According to r2SCAN, Ta$_2$O$_5$ in Pmmn, #59 has a density of 7.59 g/cm³, an energy above competing phases of 14 meV/atom and a cohesive energy of 7.38 eV/atom. Experimentally, Ta2O5 (phase not stated) has a density of 8.2 g/cm³ (printed as specific gravity). Experimentally, Ta2O5 (rhombic) has a cohesive energy of 7.1745 eV per atom (0 K).